Simulation summary

Task: estimate the HSE12 result for the (110) facet of CsIF [#139] (9.3 Å slab).
Answer: calculated minimum direct energy gap 3.727 eV

Q: What does DFT-PBEsol give for Mo substituting for Ru in RuB [P-6m2] (1 in 18)?
A: The DOS within ~0.4 eV of E_F is 0.334 states/eV per atom.